Computed values

Bi2 Se5 Sn2 (space group P2<sub>1</sub>/m); HSE06; computed smallest direct gap 1.00 eV